Relaxed structures from a DFT study of hexafluoroacetylacetone (enol) adsorbed on hydroxylated monoclinic HfO2(-111), with 2.3 terminal OH, 2.3 bridging OH and 2.3 H2O per nm²

They can include metastable forms and reference structures, such as a clean host or a free molecule. Learned potentials proposed many of the starting structures, and made any amorphous part.

A slab (C5F6H26Hf36O86), relaxed in r2SCAN+rVV10 with the first 54 atoms held:
159
Lattice="11.8704 0 0 -4.9449 11.0328 0 0 0 32" pbc="T T F"
H 5.781 0.335 5.001
H 0.175 4.016 5.002
H 6.436 7.677 5
H 2.74 1.61 5.149
H 3.403 8.965 5.148
O 3.085 2.509 5.249
H 2.27 3.106 5.204
H 9.008 5.277 5.155
O -2.521 6.178 5.25
H 8.532 6.772 5.204
O 3.746 9.864 5.249
H 2.93 10.46 5.204
O 6.57 0.337 5.549
O 7.226 7.679 5.548
O 0.965 4.016 5.55
H 7.351 2.435 5.778
H 1.745 6.111 5.779
H -3.86 9.795 5.774
O 7.866 3.129 6.224
O 2.26 6.805 6.224
O -3.345 10.486 6.223
O 10.631 0.476 6.784
O 5.026 4.154 6.785
O -0.58 7.831 6.784
O 4.208 0.469 6.934
O -1.397 4.146 6.936
O 4.867 7.824 6.936
Hf 9.511 2.274 7.338
Hf 3.906 5.952 7.338
Hf -1.699 9.63 7.337
Hf 3.778 2.548 7.42
Hf -1.828 6.225 7.42
Hf 4.438 9.903 7.42
O 8.237 0.675 7.487
O 2.632 4.353 7.487
O -2.974 8.031 7.483
Hf 6.253 0.118 7.598
O 1.75 1.951 7.561
Hf 0.649 3.796 7.598
O 8.016 5.628 7.565
Hf 6.913 7.473 7.598
O 2.41 9.307 7.561
Hf 0.501 0.396 7.899
Hf 6.766 4.074 7.9
Hf 1.161 7.751 7.899
O 5.815 2.093 8.199
O 0.21 5.771 8.199
O 6.476 9.449 8.198
O -0.583 2.231 8.48
O 5.682 5.909 8.48
O 0.077 9.586 8.479
O 8.479 3.11 8.806
O 2.873 6.789 8.806
O -2.731 10.466 8.805
O 3.732 2.825 9.46
O -1.869 6.526 9.461
O 4.398 10.191 9.458
O 1.011 3.838 9.838
O 7.28 7.516 9.841
O 6.611 0.16 9.85
O 0.204 0.288 10.02
O 6.47 3.964 10.02
O 0.862 7.654 10.024
Hf 5.458 1.992 10.359
Hf -0.145 5.679 10.363
Hf 6.126 9.345 10.359
O 4.208 0.413 10.646
Hf -0.266 2.29 10.611
O -1.4 4.094 10.606
Hf 6.001 5.966 10.616
O 4.872 7.766 10.62
Hf 0.386 9.653 10.669
O 9.64 1.681 10.796
Hf 8.513 3.487 10.804
O 4.037 5.356 10.784
Hf 2.904 7.152 10.797
O -1.568 9.042 10.819
Hf -2.701 10.838 10.815
Hf 8.399 0.098 11.027
Hf 2.783 3.784 11.032
Hf -2.814 7.452 11.045
O 1.765 1.799 11.397
O 8.035 5.478 11.391
O 2.437 9.151 11.386
O 7.23 1.932 11.584
O 1.624 5.625 11.565
O -3.972 9.294 11.575
O 4.533 2.954 11.933
O -1.08 6.623 11.945
O 5.182 10.288 11.932
O -0.276 2.621 12.621
O 5.997 6.266 12.633
O 0.413 9.957 12.711
O 8.82 3.529 12.927
O 3.224 7.2 12.929
O -2.378 10.9 12.979
O 2.421 3.694 13.146
O -3.194 7.326 13.18
O 3.095 11.008 13.168
Hf 1.447 1.711 13.52
Hf 7.743 5.362 13.524
Hf 2.17 9.019 13.477
Hf 7.58 1.942 13.761
Hf 1.978 5.629 13.814
Hf -3.619 9.295 13.798
O 0.234 0.123 13.882
O 5.58 1.386 13.901
O 6.522 3.783 13.933
O -0.005 5.079 13.856
O 6.264 8.749 13.868
Hf 4.461 3.237 13.956
Hf -1.133 6.896 13.992
O 0.926 7.494 13.98
Hf 5.134 10.566 13.967
Hf -1.286 3.499 14.093
Hf 4.995 7.161 14.099
Hf -0.693 10.888 14.204
O -1.572 8.92 14.43
O 9.604 1.618 14.482
O 4.024 5.29 14.491
O 3.193 1.711 14.576
O 9.479 5.282 14.622
O 3.897 8.958 14.616
O 0.368 2.675 15.174
O 6.655 6.332 15.19
O 1.287 10.129 15.243
H 1.745 11.026 15.547
H 0.89 3.387 15.601
H 7.171 7.045 15.614
O 7.236 1.364 15.806
O 1.629 5.175 15.822
O -3.961 8.946 15.826
H 1.047 9.627 16.082
H 5.882 2.521 16.218
O 5.157 3.191 16.169
H 0.251 6.056 16.194
O -0.531 6.683 16.173
H 6.587 9.914 16.198
O 5.797 10.536 16.154
H 11.12 0.38 16.312
H 8.051 1.316 16.318
H 5.598 4.047 16.272
H 2.395 5.173 16.404
H -3.172 8.962 16.376
O -0.999 10.824 16.351
H -0.167 7.499 16.558
F 1.448 0.614 17.067
O 0.753 8.839 17.404
F 2.87 2.16 17.601
C -1.3 10.946 17.562
C 2.5 0.904 17.856
C 0.216 9.241 18.459
C -0.736 10.258 18.63
F 2.076 0.849 19.126
F 0.442 7.148 19.528
H -1.098 10.46 19.625
C 0.666 8.457 19.709
F 1.981 8.628 19.902
F 0.035 8.832 20.831

A slab (C5F6H26Hf36O86), relaxed in r2SCAN+rVV10 with the first 54 atoms held:
159
Lattice="11.8704 0 0 -4.9449 11.0328 0 0 0 32" pbc="T T F"
H 5.781 0.335 5.001
H 0.175 4.016 5.002
H 6.436 7.677 5
H 2.74 1.61 5.149
H 3.403 8.965 5.148
O 3.085 2.509 5.249
H 2.27 3.106 5.204
H 9.008 5.277 5.155
O -2.521 6.178 5.25
H 8.532 6.772 5.204
O 3.746 9.864 5.249
H 2.93 10.46 5.204
O 6.57 0.337 5.549
O 7.226 7.679 5.548
O 0.965 4.016 5.55
H 7.351 2.435 5.778
H 1.745 6.111 5.779
H -3.86 9.795 5.774
O 7.866 3.129 6.224
O 2.26 6.805 6.224
O -3.345 10.486 6.223
O 10.631 0.476 6.784
O 5.026 4.154 6.785
O -0.58 7.831 6.784
O 4.208 0.469 6.934
O -1.397 4.146 6.936
O 4.867 7.824 6.936
Hf 9.511 2.274 7.338
Hf 3.906 5.952 7.338
Hf -1.699 9.63 7.337
Hf 3.778 2.548 7.42
Hf -1.828 6.225 7.42
Hf 4.438 9.903 7.42
O 8.237 0.675 7.487
O 2.632 4.353 7.487
O -2.974 8.031 7.483
Hf 6.253 0.118 7.598
O 1.75 1.951 7.561
Hf 0.649 3.796 7.598
O 8.016 5.628 7.565
Hf 6.913 7.473 7.598
O 2.41 9.307 7.561
Hf 0.501 0.396 7.899
Hf 6.766 4.074 7.9
Hf 1.161 7.751 7.899
O 5.815 2.093 8.199
O 0.21 5.771 8.199
O 6.476 9.449 8.198
O -0.583 2.231 8.48
O 5.682 5.909 8.48
O 0.077 9.586 8.479
O 8.479 3.11 8.806
O 2.873 6.789 8.806
O -2.731 10.466 8.805
O 4.396 10.184 9.445
O 3.726 2.838 9.459
O -1.861 6.516 9.466
O 6.604 0.158 9.825
O 7.28 7.515 9.838
O 1.014 3.851 9.857
O 0.204 0.294 10.022
O 6.46 3.97 10.018
O 0.864 7.635 10.022
Hf 6.142 9.337 10.332
Hf 5.453 1.995 10.352
Hf -0.147 5.676 10.363
O 4.204 0.409 10.626
O -1.393 4.089 10.62
Hf 5.993 5.968 10.644
O 4.87 7.772 10.611
Hf 0.387 9.635 10.615
Hf -0.267 2.299 10.653
O 9.648 1.682 10.807
Hf 8.513 3.487 10.804
O 4.026 5.362 10.817
Hf 2.918 7.171 10.814
O -1.57 9.031 10.803
Hf -2.708 10.836 10.815
Hf 8.37 0.109 10.988
Hf 2.786 3.766 11.045
Hf -2.818 7.453 11.046
O 1.765 1.799 11.407
O 8.04 5.477 11.365
O 2.426 9.151 11.379
O 7.233 1.946 11.54
O 1.629 5.628 11.621
O -3.985 9.29 11.571
O 4.511 2.936 11.922
O 5.182 10.316 11.882
O -1.066 6.592 11.964
O 0.389 9.938 12.627
O -0.234 2.642 12.688
O 5.999 6.286 12.654
O 8.852 3.529 12.949
O -2.423 10.893 12.948
O 3.246 7.256 12.989
O 3.055 11.016 13.089
O 2.43 3.663 13.197
O -3.174 7.341 13.155
Hf 7.745 5.349 13.488
Hf 2.129 9.068 13.529
Hf 1.478 1.666 13.551
O 5.589 1.383 13.816
Hf 7.582 1.932 13.756
O 6.509 3.766 13.836
Hf 1.99 5.649 13.751
O 6.231 8.757 13.823
Hf -3.645 9.276 13.836
Hf 5.13 10.592 13.831
O 0.226 0.086 13.969
Hf 4.479 3.201 13.955
Hf -1.138 6.914 14.001
O 0.911 7.477 13.96
O 0.047 5.082 14.07
Hf -0.631 10.841 14.083
Hf -1.303 3.51 14.188
Hf 5.022 7.179 14.214
O 9.605 1.545 14.387
O -1.593 8.984 14.441
O 4.03 5.282 14.477
O 3.236 1.612 14.624
O -2.377 5.33 14.604
O 3.869 9.115 14.644
O 6.743 6.208 15.118
O 0.397 2.544 15.202
O 1.033 10.035 15.18
H 7.299 6.854 15.596
H 1.537 10.779 15.576
O 7.195 1.499 15.778
O 7.884 8.654 15.801
O 2.005 5.397 15.986
O 5.174 3.191 16.129
H 2.958 5.256 16.121
H 5.917 2.514 16.17
O -0.785 7.156 16.224
H 5.624 4.039 16.256
H 7.932 1.501 16.393
H 1.566 4.59 16.371
H -0.113 7.833 16.371
O 5.294 7.87 16.418
H 6.221 8.232 16.421
H -3.21 8.623 16.369
H 4.708 8.64 16.451
F 11.066 0.308 16.641
H 9.74 2.392 16.614
C 0.08 2.557 16.558
C -1.324 3.101 16.727
F 1.352 0.553 16.818
H -0.672 6.434 16.895
F 7.953 3.998 16.958
C 0.18 1.116 17.126
O 1.036 3.315 17.265
C -1.566 4.281 17.405
F 8.642 5.979 17.519
C 8.85 4.672 17.709
H 0.528 4.01 17.767
O -0.7 5.094 17.845
F 0.049 1.115 18.454
F 8.573 4.4 18.994

A slab (C5F6H26Hf36O86), relaxed in r2SCAN+rVV10 with the first 54 atoms held:
159
Lattice="11.8704 0 0 -4.9449 11.0328 0 0 0 32" pbc="T T F"
H 5.781 0.335 5.001
H 0.175 4.016 5.002
H 6.436 7.677 5
H 2.74 1.61 5.149
H 3.403 8.965 5.148
O 3.085 2.509 5.249
H 2.27 3.106 5.204
H 9.008 5.277 5.155
O -2.521 6.178 5.25
H 8.532 6.772 5.204
O 3.746 9.864 5.249
H 2.93 10.46 5.204
O 6.57 0.337 5.549
O 7.226 7.679 5.548
O 0.965 4.016 5.55
H 7.351 2.435 5.778
H 1.745 6.111 5.779
H -3.86 9.795 5.774
O 7.866 3.129 6.224
O 2.26 6.805 6.224
O -3.345 10.486 6.223
O 10.631 0.476 6.784
O 5.026 4.154 6.785
O -0.58 7.831 6.784
O 4.208 0.469 6.934
O -1.397 4.146 6.936
O 4.867 7.824 6.936
Hf 9.511 2.274 7.338
Hf 3.906 5.952 7.338
Hf -1.699 9.63 7.337
Hf 3.778 2.548 7.42
Hf -1.828 6.225 7.42
Hf 4.438 9.903 7.42
O 8.237 0.675 7.487
O 2.632 4.353 7.487
O -2.974 8.031 7.483
Hf 6.253 0.118 7.598
O 1.75 1.951 7.561
Hf 0.649 3.796 7.598
O 8.016 5.628 7.565
Hf 6.913 7.473 7.598
O 2.41 9.307 7.561
Hf 0.501 0.396 7.899
Hf 6.766 4.074 7.9
Hf 1.161 7.751 7.899
O 5.815 2.093 8.199
O 0.21 5.771 8.199
O 6.476 9.449 8.198
O -0.583 2.231 8.48
O 5.682 5.909 8.48
O 0.077 9.586 8.479
O 8.479 3.11 8.806
O 2.873 6.789 8.806
O -2.731 10.466 8.805
O 3.744 2.87 9.456
O -1.854 6.545 9.456
O 4.401 10.209 9.454
O 6.618 0.163 9.829
O 1.022 3.851 9.842
O 7.28 7.521 9.841
O 0.204 0.294 10.022
O 6.465 3.974 10.027
O 0.862 7.647 10.021
Hf 5.464 1.997 10.354
Hf -0.138 5.675 10.358
Hf 6.126 9.348 10.35
O 4.196 0.412 10.565
Hf -0.262 2.303 10.613
O -1.402 4.09 10.557
O 4.867 7.768 10.588
Hf 0.386 9.652 10.6
Hf 6.001 5.981 10.657
O 9.66 1.682 10.833
Hf 8.51 3.488 10.803
Hf 2.919 7.168 10.815
O -1.56 9.036 10.838
Hf -2.703 10.843 10.807
O 4.052 5.366 10.856
Hf 8.389 0.111 11.026
Hf 2.792 3.78 11.043
Hf -2.818 7.453 11.036
O 1.775 1.811 11.38
O 8.041 5.489 11.368
O 2.417 9.168 11.37
O 7.238 1.937 11.555
O 1.649 5.635 11.579
O -3.984 9.295 11.572
O 4.488 2.873 11.938
O -1.121 6.535 11.946
O 5.157 10.249 11.929
O -0.206 2.74 12.616
O 0.421 10.072 12.614
O 6.038 6.361 12.682
O 8.875 3.552 12.926
O -2.369 10.915 12.935
O 3.303 7.319 13.012
O 8.051 0.013 13.177
O 2.43 3.688 13.198
O -3.172 7.369 13.185
Hf 1.506 1.724 13.498
Hf 7.777 5.367 13.486
Hf 2.084 9.081 13.459
O 0.861 7.516 13.641
O 0.218 0.171 13.712
O 6.499 3.805 13.717
Hf 7.614 1.993 13.806
Hf 2.033 5.69 13.794
Hf -3.619 9.335 13.792
Hf 5.178 10.666 13.926
O 5.646 1.404 13.985
Hf 4.495 3.23 13.968
Hf -1.125 6.923 13.971
O 6.235 8.796 14.021
Hf -1.242 3.535 14.102
O 0.077 5.114 14.057
Hf -0.62 10.882 14.107
Hf 5.042 7.139 14.273
O 9.681 1.635 14.431
O 4.067 5.256 14.412
O -1.583 8.986 14.432
O 3.222 1.625 14.632
O -2.351 5.311 14.618
O 3.798 9.091 14.743
O 6.774 6.201 15.145
O 0.37 2.572 15.202
O 0.977 9.898 15.178
H 0.905 3.159 15.75
H 3.603 9.21 15.72
O 7.411 2.118 15.847
O 1.877 5.975 15.829
H 7.266 6.65 15.84
O -3.855 9.457 15.845
H 1.506 10.321 15.869
O 5.153 3.278 16.115
O -0.375 7.149 16.088
H -0.139 8.09 16.116
O 5.819 10.707 16.107
H 10.99 0.605 16.246
H 6.05 2.798 16.18
H 0.52 6.665 16.151
H 6.707 10.2 16.16
H 5.342 4.201 16.33
H 2.674 6.053 16.361
H -3.088 9.406 16.418
H 8.129 1.956 16.461
O 4.685 7.362 16.507
O 3.038 9.747 17.068
C 5.036 7.636 17.688
F 7.317 6.971 17.83
F 5.816 5.408 17.988
C 3.686 9.662 18.122
C 6.083 6.685 18.308
C 4.62 8.681 18.5
F 8.855 0.93 18.581
C 3.418 10.819 19.107
F 2.105 10.992 19.287
H 5.046 8.749 19.488
F 6.153 6.758 19.638
F 3.984 10.653 20.308

A slab (C5F6H26Hf36O86), relaxed in r2SCAN+rVV10 with the first 54 atoms held:
159
Lattice="11.8704 0 0 -4.9449 11.0328 0 0 0 32" pbc="T T F"
H 5.781 0.335 5.001
H 0.175 4.016 5.002
H 6.436 7.677 5
H 2.74 1.61 5.149
H 3.403 8.965 5.148
O 3.085 2.509 5.249
H 2.27 3.106 5.204
H 9.008 5.277 5.155
O -2.521 6.178 5.25
H 8.532 6.772 5.204
O 3.746 9.864 5.249
H 2.93 10.46 5.204
O 6.57 0.337 5.549
O 7.226 7.679 5.548
O 0.965 4.016 5.55
H 7.351 2.435 5.778
H 1.745 6.111 5.779
H -3.86 9.795 5.774
O 7.866 3.129 6.224
O 2.26 6.805 6.224
O -3.345 10.486 6.223
O 10.631 0.476 6.784
O 5.026 4.154 6.785
O -0.58 7.831 6.784
O 4.208 0.469 6.934
O -1.397 4.146 6.936
O 4.867 7.824 6.936
Hf 9.511 2.274 7.338
Hf 3.906 5.952 7.338
Hf -1.699 9.63 7.337
Hf 3.778 2.548 7.42
Hf -1.828 6.225 7.42
Hf 4.438 9.903 7.42
O 8.237 0.675 7.487
O 2.632 4.353 7.487
O -2.974 8.031 7.483
Hf 6.253 0.118 7.598
O 1.75 1.951 7.561
Hf 0.649 3.796 7.598
O 8.016 5.628 7.565
Hf 6.913 7.473 7.598
O 2.41 9.307 7.561
Hf 0.501 0.396 7.899
Hf 6.766 4.074 7.9
Hf 1.161 7.751 7.899
O 5.815 2.093 8.199
O 0.21 5.771 8.199
O 6.476 9.449 8.198
O -0.583 2.231 8.48
O 5.682 5.909 8.48
O 0.077 9.586 8.479
O 8.479 3.11 8.806
O 2.873 6.789 8.806
O -2.731 10.466 8.805
O 3.738 2.85 9.462
O -1.866 6.525 9.459
O 4.399 10.202 9.457
O 6.618 0.165 9.84
O 1.014 3.84 9.839
O 7.279 7.514 9.838
O 0.206 0.295 10.023
O 6.471 3.97 10.021
O 0.862 7.644 10.021
Hf 5.459 1.998 10.363
Hf -0.141 5.67 10.36
Hf 6.121 9.348 10.357
O 4.204 0.416 10.601
Hf -0.266 2.297 10.628
O -1.4 4.091 10.599
Hf 6.001 5.969 10.619
O 4.867 7.768 10.608
Hf 0.395 9.646 10.615
O 9.648 1.685 10.822
Hf 8.513 3.488 10.812
O 4.04 5.361 10.811
Hf 2.902 7.159 10.81
O -1.564 9.037 10.816
Hf -2.701 10.844 10.806
Hf 8.392 0.101 11.034
Hf 2.787 3.781 11.046
Hf -2.816 7.452 11.036
O 1.769 1.81 11.398
O 8.035 5.481 11.399
O 2.433 9.155 11.388
O 7.237 1.945 11.576
O 1.625 5.611 11.576
O -3.978 9.292 11.567
O 4.516 2.935 11.945
O -1.097 6.586 11.946
O 5.173 10.279 11.933
O -0.244 2.67 12.646
O 6.016 6.309 12.634
O 0.414 10.002 12.62
O 3.231 7.214 12.944
O -2.376 10.903 12.932
O 8.845 3.561 12.959
O 2.434 3.683 13.203
O -3.173 7.355 13.182
O 3.082 11.019 13.172
Hf 1.483 1.702 13.522
Hf 7.748 5.382 13.532
Hf 2.141 9.056 13.515
O 0.238 0.137 13.849
Hf 7.598 1.956 13.794
Hf 1.994 5.649 13.816
O 0.887 7.498 13.813
Hf -3.62 9.325 13.781
O 5.607 1.411 13.878
O 6.516 3.816 13.9
O 6.269 8.766 13.898
Hf 4.478 3.225 13.985
O 0.006 5.093 13.971
Hf -1.133 6.913 13.973
Hf 5.125 10.577 13.962
Hf -1.276 3.501 14.135
Hf 4.993 7.178 14.099
Hf -0.611 10.861 14.085
O 9.64 1.595 14.426
O 4.046 5.294 14.49
O -1.578 8.986 14.466
O 3.224 1.623 14.633
O 3.881 8.979 14.631
O -2.387 5.333 14.668
O 0.397 2.613 15.204
O 6.673 6.374 15.197
O 1.036 9.998 15.19
H 7.186 7.125 15.555
H 1.556 10.707 15.618
H 0.908 3.276 15.693
O 7.251 1.568 15.818
O -3.923 9.018 15.836
O 1.71 5.56 15.874
O -0.388 7.09 16.149
H -0.034 7.994 16.13
O 5.819 10.623 16.144
H 11.129 0.482 16.237
H 5.942 2.5 16.186
O 5.165 3.144 16.16
H 0.428 6.494 16.202
H 6.61 10.014 16.206
H 5.589 3.997 16.329
H -3.085 9.057 16.308
H 8.015 1.607 16.399
H 2.51 5.562 16.406
F 9.736 3.232 16.602
O 7.522 4.553 17.51
F -0.854 4.721 17.523
C 9.841 4.115 17.638
C 8.635 5.071 17.67
H 6.595 5.84 17.875
C 8.864 6.425 18.031
H -2.007 6.823 18.101
O 6.536 6.774 18.25
C 7.771 7.182 18.345
F -2.806 9.136 18.638
F 6.905 9.364 18.649
F 9.847 3.382 18.755
C 7.904 8.555 18.982
F 7.899 8.419 20.32

A slab (C5F6H26Hf36O86), relaxed in r2SCAN+rVV10 with the first 54 atoms held:
159
Lattice="11.8704 0 0 -4.9449 11.0328 0 0 0 32" pbc="T T F"
H 5.781 0.335 5.001
H 0.175 4.016 5.002
H 6.436 7.677 5
H 2.74 1.61 5.149
H 3.403 8.965 5.148
O 3.085 2.509 5.249
H 2.27 3.106 5.204
H 9.008 5.277 5.155
O -2.521 6.178 5.25
H 8.532 6.772 5.204
O 3.746 9.864 5.249
H 2.93 10.46 5.204
O 6.57 0.337 5.549
O 7.226 7.679 5.548
O 0.965 4.016 5.55
H 7.351 2.435 5.778
H 1.745 6.111 5.779
H -3.86 9.795 5.774
O 7.866 3.129 6.224
O 2.26 6.805 6.224
O -3.345 10.486 6.223
O 10.631 0.476 6.784
O 5.026 4.154 6.785
O -0.58 7.831 6.784
O 4.208 0.469 6.934
O -1.397 4.146 6.936
O 4.867 7.824 6.936
Hf 9.511 2.274 7.338
Hf 3.906 5.952 7.338
Hf -1.699 9.63 7.337
Hf 3.778 2.548 7.42
Hf -1.828 6.225 7.42
Hf 4.438 9.903 7.42
O 8.237 0.675 7.487
O 2.632 4.353 7.487
O -2.974 8.031 7.483
Hf 6.253 0.118 7.598
O 1.75 1.951 7.561
Hf 0.649 3.796 7.598
O 8.016 5.628 7.565
Hf 6.913 7.473 7.598
O 2.41 9.307 7.561
Hf 0.501 0.396 7.899
Hf 6.766 4.074 7.9
Hf 1.161 7.751 7.899
O 5.815 2.093 8.199
O 0.21 5.771 8.199
O 6.476 9.449 8.198
O -0.583 2.231 8.48
O 5.682 5.909 8.48
O 0.077 9.586 8.479
O 8.479 3.11 8.806
O 2.873 6.789 8.806
O -2.731 10.466 8.805
O 3.738 2.848 9.462
O -1.865 6.527 9.46
O 4.398 10.202 9.459
O 6.619 0.162 9.84
O 1.015 3.839 9.839
O 7.278 7.514 9.839
O 0.206 0.294 10.021
O 6.471 3.97 10.022
O 0.865 7.647 10.022
Hf 5.462 1.995 10.362
Hf -0.142 5.67 10.359
Hf 6.121 9.35 10.36
O 4.206 0.414 10.604
Hf -0.264 2.293 10.62
O -1.399 4.091 10.6
Hf 6 5.969 10.619
O 4.866 7.768 10.61
Hf 0.397 9.648 10.619
O 9.648 1.685 10.818
Hf 8.512 3.486 10.81
O 4.04 5.36 10.811
Hf 2.903 7.161 10.811
O -1.561 9.037 10.816
Hf -2.7 10.841 10.808
Hf 8.394 0.101 11.04
Hf 2.788 3.779 11.044
Hf -2.817 7.456 11.037
O 1.772 1.806 11.4
O 8.037 5.482 11.397
O 2.432 9.158 11.398
O 7.234 1.94 11.576
O 1.626 5.614 11.577
O -3.974 9.293 11.565
O 4.517 2.93 11.946
O -1.093 6.595 11.943
O 5.172 10.283 11.934
O -0.243 2.659 12.634
O 6.013 6.305 12.634
O 0.415 10.004 12.63
O 8.838 3.55 12.945
O 3.228 7.214 12.944
O -2.371 10.898 12.941
O 2.436 3.68 13.198
O -3.174 7.353 13.188
O 3.091 11.029 13.188
Hf 1.483 1.7 13.526
Hf 7.749 5.378 13.524
Hf 2.141 9.056 13.527
O 0.234 0.141 13.843
Hf 7.6 1.967 13.801
Hf 1.996 5.647 13.809
Hf -3.609 9.327 13.793
O 5.611 1.414 13.906
O 6.509 3.819 13.892
O 0.01 5.091 13.931
O 0.893 7.497 13.86
O 6.268 8.764 13.88
Hf 4.475 3.224 13.982
Hf -1.131 6.905 13.97
Hf 5.132 10.578 13.972
Hf -1.267 3.5 14.109
Hf 4.995 7.18 14.098
Hf -0.608 10.856 14.1
O 9.641 1.618 14.463
O 4.039 5.296 14.495
O -1.564 8.966 14.471
O 3.223 1.623 14.634
O 3.882 8.975 14.632
O 9.484 5.306 14.651
O 0.388 2.638 15.198
O 6.676 6.363 15.198
O 1.05 10.015 15.197
H 7.187 7.111 15.56
H 1.566 10.723 15.625
H 0.896 3.314 15.675
O 7.285 1.681 15.847
O -3.95 9.121 15.819
O 1.677 5.477 15.868
O 5.801 10.558 16.141
H 5.968 2.611 16.209
O 5.145 3.191 16.175
H 0.411 6.332 16.186
O -0.455 6.881 16.172
H 6.623 9.961 16.177
H 11.081 0.417 16.305
H 5.456 4.092 16.341
H -0.187 7.796 16.337
H 8.094 1.613 16.362
H 2.461 5.5 16.424
H -3.24 8.952 16.442
H -1.823 5.651 17.227
F 9.99 2.017 17.443
O -1.595 4.729 17.514
O 8.617 6.827 17.531
F 6.111 7.764 17.778
F 5.405 5.718 17.942
C 7.776 6.056 17.976
C 9.245 4.149 18.078
C 8.014 4.678 18.291
C 6.366 6.586 18.33
C 9.589 2.738 18.511
H 7.244 4.073 18.744
F 8.546 2.11 19.055
F 10.59 2.743 19.394
F 6.266 6.714 19.665

A slab (C5F6H26Hf36O86), relaxed in r2SCAN+rVV10 with the first 54 atoms held:
159
Lattice="11.8704 0 0 -4.9449 11.0328 0 0 0 32" pbc="T T F"
H 5.781 0.335 5.001
H 0.175 4.016 5.002
H 6.436 7.677 5
H 2.74 1.61 5.149
H 3.403 8.965 5.148
O 3.085 2.509 5.249
H 2.27 3.106 5.204
H 9.008 5.277 5.155
O -2.521 6.178 5.25
H 8.532 6.772 5.204
O 3.746 9.864 5.249
H 2.93 10.46 5.204
O 6.57 0.337 5.549
O 7.226 7.679 5.548
O 0.965 4.016 5.55
H 7.351 2.435 5.778
H 1.745 6.111 5.779
H -3.86 9.795 5.774
O 7.866 3.129 6.224
O 2.26 6.805 6.224
O -3.345 10.486 6.223
O 10.631 0.476 6.784
O 5.026 4.154 6.785
O -0.58 7.831 6.784
O 4.208 0.469 6.934
O -1.397 4.146 6.936
O 4.867 7.824 6.936
Hf 9.511 2.274 7.338
Hf 3.906 5.952 7.338
Hf -1.699 9.63 7.337
Hf 3.778 2.548 7.42
Hf -1.828 6.225 7.42
Hf 4.438 9.903 7.42
O 8.237 0.675 7.487
O 2.632 4.353 7.487
O -2.974 8.031 7.483
Hf 6.253 0.118 7.598
O 1.75 1.951 7.561
Hf 0.649 3.796 7.598
O 8.016 5.628 7.565
Hf 6.913 7.473 7.598
O 2.41 9.307 7.561
Hf 0.501 0.396 7.899
Hf 6.766 4.074 7.9
Hf 1.161 7.751 7.899
O 5.815 2.093 8.199
O 0.21 5.771 8.199
O 6.476 9.449 8.198
O -0.583 2.231 8.48
O 5.682 5.909 8.48
O 0.077 9.586 8.479
O 8.479 3.11 8.806
O 2.873 6.789 8.806
O -2.731 10.466 8.805
O 3.75 2.864 9.456
O -1.865 6.531 9.454
O 4.404 10.223 9.456
O 6.627 0.172 9.842
O 1.015 3.842 9.841
O 7.278 7.518 9.829
O 0.2 0.296 10.026
O 6.468 3.968 10.021
O 0.864 7.649 10.022
Hf 5.467 1.997 10.359
Hf -0.139 5.67 10.351
Hf 6.124 9.352 10.354
O 4.203 0.411 10.56
O -1.398 4.089 10.59
Hf 5.991 5.974 10.601
O 4.857 7.767 10.568
Hf 0.398 9.657 10.613
Hf -0.264 2.302 10.657
Hf 8.524 3.489 10.816
O 4.045 5.357 10.835
Hf 2.902 7.165 10.808
O -1.55 9.036 10.83
Hf -2.7 10.842 10.803
O 9.656 1.688 10.854
Hf 8.397 0.102 11.043
Hf 2.787 3.774 11.036
Hf -2.821 7.466 11.027
O 1.776 1.81 11.368
O 8.023 5.489 11.371
O 2.435 9.165 11.38
O 7.254 1.956 11.579
O 1.621 5.616 11.572
O -3.972 9.291 11.555
O 4.485 2.859 11.945
O -1.107 6.574 11.929
O 5.15 10.232 11.937
O 6.023 6.387 12.614
O 0.452 10.088 12.616
O -0.229 2.676 12.682
O 3.235 7.234 12.935
O -2.337 10.904 12.926
O 8.907 3.639 13.013
O 8.034 0.008 13.197
O 2.433 3.689 13.184
O -3.159 7.365 13.176
Hf 1.511 1.687 13.487
Hf 7.689 5.401 13.461
Hf 2.165 9.076 13.499
O 6.468 3.836 13.649
O 0.236 0.124 13.729
O 0.879 7.523 13.72
Hf 7.638 2.009 13.795
Hf 1.985 5.653 13.792
Hf -3.598 9.343 13.807
Hf -1.088 6.985 13.927
Hf 4.48 3.243 13.972
O -0.033 5.115 14.016
O 6.303 8.755 13.974
Hf 5.154 10.582 13.968
O 5.68 1.433 14.05
Hf 4.985 7.201 14.108
Hf -0.582 10.887 14.102
Hf -1.224 3.458 14.274
O 9.672 1.575 14.413
O 4.021 5.305 14.435
O -1.531 8.989 14.434
O 3.254 1.63 14.617
O 3.882 8.977 14.631
O 9.402 5.411 14.745
O 0.512 2.527 15.145
O 6.584 6.224 15.178
O 1.031 9.93 15.201
H 9.209 5.529 15.723
H 1.566 10.521 15.746
O 7.475 2.272 15.832
H 1.005 2.985 15.833
O 1.743 5.752 15.846
O -3.815 9.425 15.849
H 7.114 6.66 15.861
O 5.229 3.46 16.091
H 5.468 4.399 16.124
O -0.447 7.019 16.108
O 5.811 10.617 16.116
H 6.12 2.971 16.153
H 0.438 6.507 16.161
H 6.702 10.126 16.181
H 10.953 0.503 16.338
H -0.218 7.948 16.255
H 8.272 2.354 16.363
H 2.512 5.71 16.418
O -1.582 3.676 16.506
H -3.091 9.284 16.462
O 8.65 6.06 17.076
C -1.228 3.943 17.688
F 1.052 3.273 17.839
F -0.453 1.711 17.976
C -2.564 5.977 18.124
C -0.185 2.985 18.306
C -1.635 4.989 18.501
F -2.304 8.277 18.569
C -2.812 7.143 19.103
F 7.75 7.337 19.287
H -1.204 5.056 19.487
F -0.125 3.048 19.638
F -2.243 6.977 20.303
